Simulation summary

gas-phase ligand exchange Rh(hfac)(CO)2 + Al(CH3)3 → Rh(CH3)(CO)2 + Al(hfac)(CH3)2, hfac: hexafluoroacetylacetonate by transition-state theory with Eckart tunneling on ωB97M-V//ωB97X-D3(BJ) (remark: not checked against measurements; one step's saddle wasn't found in DFT; overstated, as the saddle lies below the reactants) => log10 of the per-collision reaction probability at 100 °C in the high-pressure limit -4.2, log10 of the per-collision reaction probability at 200 °C in the high-pressure limit -4.6, log10 of the per-collision reaction probability at 300 °C in the high-pressure limit -4.8, log10 of the per-collision reaction probability at 400 °C in the high-pressure limit -5.0